Calculated properties

Crystal & Symmetry & Case & Theory & Remark & Result \\
\hline
hafnon (HfSiO4) & - & vacancy-H pair (V_{O}–H_{i}), charge +1, atom: O with 1 Si at 1.61 Å and 2 Hf at 2.19 to 2.23 Å, 2.4 Å from the defect & r²SCAN & the H fills the vacancy & ground-state Bader charge of O -1.50 e; change in O Bader charge relative to the perfect crystal -0.02 e \\
near-interface N_Si in the Si3N4/Si(001) system & - & in the silicon, 2.1 Å away from interface 1 & HSE & one site in one model; shallow levels aren't counted; includes a wider rearrangement of the stack & preferred charge state for a Fermi level at the Si valence-band edge 1 e; thermodynamically stable charge state for EF at the Si CBM -1 e \\
reactant complex of the gas-phase reaction HfCp2Cl2 + Si(OSiH3)3 → HfCp2Cl + SiCl(OSiH3)3 & - & doublet; second reactant: a molecular model of an E′ centre, which is a threefold Si with an unpaired electron; surface modeled: silica & ωB97M-V//ωB97X-D3(BJ) & not checked against measurements; strong spin-orbit coupling is left out & ΔH(298 K) relative to separated reactants -34.0 kJ/mol \\
tetragonal BaTiO3 & P4mm & Sc on Ti's site & HSE & the perfect host is probably unstable at 0 K; this charge state isn't settled & nearest-neighbour Sc–O distance, charge state +1 2.01 Å; Sc off-site displacement, q = +1 0.07 Å; nearest-neighbour Sc–O distance, charge state -1 2.05 Å; Sc off-site displacement, q = -1 0.06 Å \\
β-Si3N4(0001) surface terminated with 6.0 NH2 and 6.0 NH per nm² & - & loss peak (mostly the N-H stretch of hydrogen-bonded NH2 bonded to Hf and Si) in the infrared difference spectrum (after less before, reacting groups only, field normal to the surface, 20 cm-1 line width) of the step N-H* + N-HfCl3* → (N)2HfCl2* + HCl (earlier: HfCl4 binds at N-H and loses Cl as HCl), computational cell 1.5 nm² in area & r2SCAN+rVV10 & such values missed their lab check in r2SCAN+rVV10; the product may have lower forms & harmonic frequency ω 3320 cm⁻¹ \\
Na2Si2O5 in the amorphous state & - & one H2 molecule, at one cell's bottleneck, in a ring of 2 Na, 3 Si and 5 O atoms, centred 2 Å from the nearest atom of the undisturbed glass, closest contact H to O 2.15 Å & transition-state theory on r2SCAN+rVV10 & not checked against measurements; a learned potential made the glass; a lower path may be missing; uncertain by an order of magnitude or more; a real film may be far more permeable & base-10 logarithm of the gas permeability of that cell in mol/(m·s·Pa) at 25 °C in the dilute limit -28.4; base-10 logarithm of the gas permeability of that cell in mol/(m·s·Pa) at 200 °C in the dilute limit -22.8; base-10 logarithm of the gas permeability of that cell in mol/(m·s·Pa) at 400 °C in the dilute limit -20.0 \\
tetragonal (P42/nmc) HfO2 with Y on 6.25% of the cation sites and compensating vacancies on 1.56% of the O sites & - & clamped to the polar phase's (001) plane at +1% biaxial strain, in its own lowest orientation, one quasi-random Hf30Y2O63 cell & r2SCAN+rVV10 & this method missed its lab check; the tetragonal cell is distorted, and is tetragonal only on average & energy relative to the polar o-phase (Pca2_1) film 38.2 meV per formula unit \\
the reaction CF3C(O)CHC(CF2)OH* → CF2C(O)CHC(CF3)O* + H* on Al/Cu-terminated η2-CuAl(001) (axes b < c < a) & - & - & rev-vdW-DF2 & the surface itself rearranges & r(O···H) of the scissile bond in the transition structure 1.26 Å; magnitude of the imaginary frequency at the transition state in the rigid-slab approximation 935 cm⁻¹; net Bader charge on the adsorbate in the activated complex -2.65 e; zero-point energy correction to the forward activation energy -0.19 eV \\
acid dissociation [Ru(C2HO4)(H2O)5]⁺(aq) ⇌ [Ru(C2O4)(H2O)4](aq) + H2O + H⁺(aq) & - & ligand, in any protonation state: oxalate & PBE0-D3(BJ)/SMD//B3LYP-D4 with 12 explicit outer waters & the same calculation in ωB97M-V/SMD missed its lab check; the method's mean absolute error on like measurements is 2.2 log units & pKa (25 °C) 0.1 \\
amorphous Ga2O3 & - & O atom (of a hydroxyl; neighbours Ga at 1.87 Å (which has 4 O), Ga at 1.98 Å (5 O); H at 0.983 Å; 0.98 Å from the defect) at interstitial H (charge +1; as a hydroxyl; nearest metals Ga at 2.4 Å, Ga at 2.5 Å, Ga at 2.8 Å, Ga at 3.0 Å and Ga at 3.1 Å) & r2SCAN with a full core hole & such values missed their lab check; a learned potential made the glass; includes a lasting rearrangement of the glass & O K-edge XAS onset shift vs. the same atom in the defect-free structure 0.84 eV; O K-edge absorption centroid shift relative to the same atom without the defect 1.23 eV \\
gaseous InH3(NMe3) & - & name: trihydrido(trimethylamine)indium & G0W0@ωB97X-D3(BJ)//ωB97X-D3(BJ) & not checked against measurements & IE of occupied level 8, numbered from the top with degenerate levels merged 17.4 eV; IE of occupied level 9, numbered from the top with degenerate levels merged 20.7 eV; IE of occupied level 10, numbered from the top with degenerate levels merged 23.2 eV; IE of occupied level 11, numbered from the top with degenerate levels merged 23.9 eV; IE of occupied level 12, numbered from the top with degenerate levels merged 29.7 eV \\
amorphous InGaZnO4 with a low mass density of 5.53 g cm⁻³ & - & O atom (neighbours Ga at 1.86 Å (which has 4 O), Zn at 1.86 Å (4 O), Ga at 1.90 Å (4 O)), quenched, defect-free, sample ID 6, 1 eV broadening applied, energy calibrant: measured ZnO peak & r2SCAN with half a core hole & not checked against measurements; a learned potential made the glass & oxygen K-edge photoabsorption cross section at peak 1 of 3 0.79 Mb; O K-edge XAS peak cross-section (peak 2 of 3) 1.36 Mb; σ_abs at the 3rd of 3 O K-edge peaks 0.46 Mb \\
(101) surface of α-cristobalite SiO2 with 4.9 Q³ silanols per nm² & - & reaction O-SiH3* + AcOH → O-SiH2(OAc)* + H2 (co-reactant's ligand exchange; following O-H* + SiH3(NiPr2) → O-SiH3* + HNiPr2; the grafted Si is bonded to one O of the surface), simulation box cross-sectional area: 1.63 nm2 & transition-state theory on RPBE//r2SCAN+rVV10 & r2SCAN+rVV10 missed its lab check on barriers & base-10 log of the elementary-step rate constant, in s⁻¹, from the adsorbed initial state at 300 °C -0.1; base-10 log of the elementary-step rate constant, in s⁻¹, from the adsorbed initial state at 400 °C 1.6 \\
aqueous conversion of [Y(C4H3O6)(H2O)6] (capped square antiprismatic, singlet, ligand bound by 1 alcohol O and 2 carboxyl O, protonated at alcohol O) to [Y(C4H3O6)(H2O)4] (capped trigonal prismatic, singlet, ligand bound by 1 alcohol O and 2 carboxyl O, protonated at alcohol O) & - & balanced by liquid water; ligand, in any protonation state: L-tartrate & PBE0-D3(BJ)/SMD//B3LYP-D4 with no outer waters & not checked against measurements & standard Gibbs free energy change at 25 °C -19.8 kJ/mol \\
TiSi2 deposited by thermal ALD (TiBr4 pulse, then SiH4 pulse) on Si/Ti-terminated C54-TiSi2(131) (axes a < b < c) & - & doses: 10 Pa for 2 s then 100 Pa for 10 s, with 5 s purges & a mean-field microkinetic model on optB88-vdW//rev-vdW-DF2 (worse than guessing on published processes) & this model missed its lab check; some by-products' volatility is assumed; saturation is unsure, as dense layers rebuild the surface; self-limited growth & net growth per cycle of silicon at a deposition temperature of 400 °C 0.66 atoms/nm²; net growth per cycle of titanium at a deposition temperature of 400 °C 0.33 atoms/nm² \\
ordered Hf0.5Zr0.5O2 & Pc & Al-vacancy pair (Al_{Zr}–V_{O}), polar orthorhombic phase, Hf and Zr in alternate (001) planes, charge 0, spin 1/2, on the O site with 2 Hf and 2 Zr at a mean 2.19 Å, about C1 symmetry, nucleus: O with 2 Hf at 2.04 to 2.17 Å and 1 Zr at 2.11 Å, 3.5 Å from the atom with the most spin & DD-PBE0 on HSE06 geometries & - & ¹⁷O Fermi contact term -5.74 MHz; A_dip(¹⁷O) (A∥ = A_iso + 2A_dip) -2.10 MHz; e²qQ/h for ¹⁷O 1.72 MHz; N↑ − N↓ in the atom's Voronoi cell 0.025 electrons \\